PtSe in P4_2/mmc, tetragonal was studied in HSE06, where its computed least direct gap equals 1.26 eV. Within r2SCAN, Be2GeSiP4 in I-4 is found to have a shear modulus of 73 GPa and a Young's modulus of 175 GPa. BaSrBiAlO6 in F-43m, cubic was studied in r2SCAN, where its volume equals 13.0 Å³ per atom. Within HSE06, AlTaSiO6 in P42nm is found to have a computed band gap of 4.16 eV. Within r²SCAN+DMFT at 600 K, rutile niobium dioxide (double counting: following, bands: r2scan, kelvin: 600) is found to have a resistivity's change with a tenth of the assumed scattering rate of 83 %. Within r²SCAN+rVV10, zirconium mononitride in P6_3/mmc, hexagonal is found to have a width of the clear window above the lowest plasmon of 0.00 eV, a width of the hyperbolic range of photon energy of 0.00 eV, a chroma C* of 8, a lightness L* of 84, a redness a* of 2 and a yellowness b* of 8. LiCaGa2 in Cmcm, orthorhombic was studied in r²SCAN+rVV10, where its bulk modulus equals 41 GPa. Within r²SCAN, from the optical spectrum, MnTi2O4 in Fd-3m is found to have a plasma energy of the free electrons of 1.48 eV. Within r2SCAN, Pb2Pt3O8 in R-3m, rhombohedral is found to have a shear modulus of 31 GPa and a Young's modulus of 83 GPa. Within r²SCAN+rVV10, MgTiCl6 in P-31m, trigonal is found to have a bulk modulus of 15 GPa. In2Se5 in C2, monoclinic was studied in r²SCAN+rVV10, where its volume equals 28.3 Å³ per atom. Within PBEsol, the (0001) surface of RuRh3 in R-3m is found to have a surface energy of 2.34 J/m². delafossite LuAgO2 was studied in r²SCANh, where its electronic permittivity equals 4.51, its lowest optical vibration at Γ equals 76 cm⁻¹ and its highest vibration at Γ, with the longitudinal shift equals 650 cm⁻¹. lithium orthothiophosphate in Pna2_1, orthorhombic was studied in r2SCAN, where its volume equals 20.3 Å³ per atom. ordered Mg0.125Cd0.875Te2 in P-4, tetragonal was studied in r²SCAN+rVV10, where its formation energy equals -0.32 eV per atom. Au3Cd2In in P2/c, monoclinic was studied in r2SCAN, where its formation energy equals -0.20 eV per atom. 3C-silicon carbide (temperature: 300, grain: 20) was studied in Boltzmann equation in r²SCAN, where its mean lattice thermal conductivity at 300 K by the Boltzmann equation in r2SCAN equals 491.78 W/(m K), its lattice thermal conductivity in its worst direction at 300 K by the Boltzmann equation in r2SCAN equals 491.78 W/(m K), its ratio of the best direction's lattice thermal conductivity to the worst's at 300 K by the Boltzmann equation in r2SCAN equals 1.00, its mean width of the phonons, as a share of their frequency, at 300 K by the Boltzmann equation in r2SCAN equals 0.13 %, its share of the lattice thermal conductivity that is tunnelling between modes at 300 K by the Boltzmann equation in r2SCAN equals 0.67 % and its mean lattice thermal conductivity in grains of 20 nm at 300 K by the Boltzmann equation in r2SCAN equals 37.52 W/(m K). Experimentally, it has a thermal conductivity of 4.9 W/(cm K) (β). Ru2TiSn in I4/mmm was studied in r²SCAN+rVV10, where its lattice thermal conductivity in its best direction at 300 K by the Boltzmann equation in r2SCAN equals 18.19 W/(m K) and its rise in the lattice thermal conductivity in r2SCAN with dispersion forces at 300 K with one isotope of each element equals 17.9 %. LiSc3S4 in R-3m was studied in r²SCAN+rVV10, where its contrast of the reflectance between polarisations at 633 nm equals 46 points. BONH2 in P212121 was studied in HSE06, where its computed band gap equals 7.95 eV. Within r²SCAN+rVV10, KMg2BiSe in P2_1/m, monoclinic is found to have a volume of 30.3 Å³ per atom. The (102) surface of Ga2GeSe in I-42d was studied in r²SCAN+rVV10, where its surface energy equals 0.81 J/m². Within HSE06, Na4Zn3V3O12Cl in P6_3, hexagonal is found to have a computed least direct gap of 5.23 eV. ordered Sr2Ge0.5Si0.5B2O7 in P1, triclinic was studied in r2SCAN, where its volume equals 11.9 Å³ per atom. Within r2SCAN, a (101)-oriented surface of HgAs2 in P4_32_12, tetragonal is found to have an ionization potential of 5.24 eV. The (120) surface of Hg2Cd in Pnnm was studied in r2SCAN, where its surface energy equals 0.39 J/m². LiBi3S5 in P-1 was studied in r²SCAN+rVV10, where its bulk modulus equals 36 GPa. α-beryllia was studied in r²SCAN+rVV10, from the elastic constants, where its longitudinal sound speed of a polycrystal equals 12.17 km/s, its shear sound speed of a polycrystal equals 7.42 km/s and its Debye temperature from the elastic constants equals 1284 K. In the lab, it shows a longitudinal speed of sound of 11.44 km/s (ceramic, 99.9% pure, 0.6% porosity), a transverse speed of sound of 7.03 km/s (ceramic, sample density 2.84 g/cm3, not fully dense) and a Debye temperature of 1173 K. Within r²SCAN+rVV10, Sb8O8BrCl3F4 in P1, triclinic is found to have a density of 4.92 g/cm³, an energy above competing phases of 28 meV/atom and a cohesive energy of 3.85 eV/atom. nickel(II) oxide in Fm-3m, cubic (temperature: 300, grain: 20) was studied in Boltzmann equation in PET-OMat, on a structure that the potential relaxed and DFT didn't, where its share of the lattice thermal conductivity that is tunnelling between modes at 300 K by the Boltzmann equation in a learned potential equals 1.00 %, its share of the heat-carrying phonons' scattering that is by four-phonon collisions at 300 K by the Boltzmann equation in a learned potential equals 15.0 %, its free path beyond which half of the heat is carried at 300 K by the Boltzmann equation in a learned potential equals 152.6 nm, its lattice thermal conductivity along a at 300 K by the Boltzmann equation in a learned potential equals 32.43 W/(m K), its lattice thermal conductivity along b at 300 K by the Boltzmann equation in a learned potential equals 32.43 W/(m K) and its lattice thermal conductivity along c at 300 K by the Boltzmann equation in a learned potential equals 32.43 W/(m K). In experiments on it, the thermal conductivity is 0.37 W/(cm K) (single crystal, 310 K) and the thermal conductivity is 20 W/(m K) (ceramic, 300 K, 11.5% porosity). ordered Sr0.5Ca0.5Ta1.5Nb0.5Si4O14 in P1, triclinic was studied in r2SCAN, where its volume equals 14.1 Å³ per atom. skutterudite Ge3Ir2Se3 was studied in r2SCAN, where its computed band gap equals 0.98 eV.